Calculated properties

Calculations on Mg₂MoO₄ [P4₁22, no. 91] with DFT-HSE06 yield a high-frequency dielectric constant ε∞ of 3.83, a n of 1.96, an optical anisotropy Δn of 0.018, a reflectivity below the band gap of 0.105 and an electronic dipole polarizability of 9.14 Å³ per formula unit.